DFT results

- GdAu3O6 [R-3]: r2SCAN formation energy per atom -1.02 eV per atom
- chalcopyrite CdSnP2 [I-42d]: r2SCAN density ρ 4.77 g/cc, energy relative to competing phases -26 meV/atom, atomization energy per atom 2.95 eV per atom [experiment: density = 4.853 g/cm³ (chalcopyrite, X-ray)]
- YAgTe2 [P3m1]: HSE06 volume 32.0 Å³ per atom
- TlYO3 [Ibca]: HSE06 calculated E_g^dir 2.05 eV
- TlIn2I3 [P-3m1]: HSE06 calculated bandgap energy 1.48 eV
- Y2Pt2O7 [Fd-3m], temperature: 300, grain: 50: Boltzmann equation in PET-MAD, on a structure that the potential relaxed and DFT didn't κ_l,avg (grain size 50 nm, 300 K, MLIP-BTE) 6.33 W/(m K)
- Zn2Si2SbAs3 [C2]: r2SCAN magnetization M 0.00 μ_B/atom
- Zn4Si10O23F2 [P2_12_12]: r2SCAN bulk modulus K 42 GPa